compound  symmetry  system  method  remark  substitution energy [eV]
hexagonal GaCu₃Mg₂  P6₃/mmc  Li_Ga, sublattice concentration 1/6  HSE  doubtful: it includes the strain energy of another functional's geometry  0.91
tetragonal Ga₂CuTe₄  P-42m  Sb_Te, sublattice concentration 1/16  PET-OMat-S (machine-learned potential)  -  0.78
monoclinic CuGe₂As₃  Cm  S_As (next to 2 Cu and 2 Ge), sublattice concentration 1/15  LDA  -  -0.44
trigonal MoZr₄HfN₆  P3m1  C_N (site 4 of 6), sublattice concentration 1/24  HSE  doubtful: it includes the strain energy of another functional's geometry  1.89
tetragonal Ga₂Zr₂Hf  P4/mbm  Al_Ga, sublattice concentration 1/12  HSE  -  0.41
Ba2ZnO3  C2/c  Pt substituting for Zn, 1 in 4  HSE  -  3.26
cubic PdRuYLa  F-43m  Co_Ru, sublattice concentration 1/8  r2SCAN+rVV10  -  0.80
monoclinic AuCa₂Ge₂  C2/m  Ta_Ca (11-fold site), sublattice concentration 1/12  BEEF-vdW  doubtful: it includes the strain energy of another functional's geometry  3.24
rhombohedral Pd₃PtSr₂  R-3m  Ga_Pt, sublattice concentration 1/4  BEEF-vdW  doubtful: it includes the strain energy of another functional's geometry  0.04
cubic cadmium oxide  Fm-3m  F_O, sublattice concentration 1/16  GGA-PBEsol  -  -1.21
tetragonal CoIrLaSi₂  I-4m2  Mn_Co, sublattice concentration 1/5  MS-PBEl  doubtful: it includes the strain energy of another functional's geometry  0.50
hexagonal Hf₅Si₃  P6₃/mcm  Zn_Si, sublattice concentration 1/12  MACE-MPA-0 (machine-learned potential)  -  1.65